Calculated properties

When an ultrathin sheet of HfSn₂S₆ in C2/m (layer number N = 1) is calculated with PBE+D3(BJ), the enthalpy of formation is -0.82 eV per atom.